Calculated properties

Within vdW-DF, La2Rh2Ag (P2/m) (remark: doubtful: it includes the strain energy of another functional's geometry) is found to have a formation energy of -0.63 eV/atom.
Within HSE06, LaPdMnGe2 (I-4m2) (+1% biaxial strain in the (110) plane) is found to have a volume of 20.0 Å³/atom.
Within PBEsol, Sc2In2AlN5 (R3m) (remark: doubtful) is found to have a mean lattice thermal conductivity at 300 K of 7.068 W/(m K), a lattice thermal conductivity along the c axis at 300 K of 5.164 W/(m K) and a mean lattice thermal conductivity at 300 K with a single isotope of each element of 7.075 W/(m K).
Within SevenNet-l3i5 (machine-learned potential), Ba4MgCdBi4 (Cm) is found to have a formation energy of -0.80 eV/atom.
Zr2BTe (P6_3/mmc) was studied in r2SCAN, where its calculated band gap equals 0.00 eV.
Li2SiSe3 (Cc) was studied in HSE06, where its calculated band gap equals 3.58 eV.
Within rigid-ion Morse (force field), LiNbO3-type ZnGeO3 (R3c) is found to have a volume of 9.4 Å³/atom.
Within r2SCAN, Au2Ga2GeO6 (C2/m) (at 9 GPa) is found to have a lowest optical phonon at the zone centre (negative if imaginary) of 90.21 cm⁻¹.
Within AM05, TiWNi2Zn2 (P-3m1) is found to have a volume of 12.8 Å³/atom.
K2PtO2 (Cmc2_1) was studied in HSE06, where its calculated band gap equals 3.51 eV.
Within rVV10, CaGeCl4 (C2/m) is found to have a lowest optical phonon at the zone centre (negative if imaginary) of -50.11 cm⁻¹.
Ba2FeTaO6 (Fm-3m) was studied in optB88-vdW (remark: not the ground state), where its largest spin moment on one atom equals 3.971 μB.
Within r2SCAN+rVV10+SOC, BaMgPd2 (R-3m) is found to have a volume of 24.6 Å³/atom.
LaAuS2 (Pnnm) was studied in r2SCAN+D3(BJ) (remark: doubtful: it includes the strain energy of another functional's geometry), where its formation energy equals -1.65 eV/atom.
Within PBEsol, SrCu2O4 (Pmna) is found to have a volume of 13.5 Å³/atom.
Within BEEF-vdW, Hf2ZrTiS4Se4 (C2/m) is found to have a calculated band gap of 0.28 eV.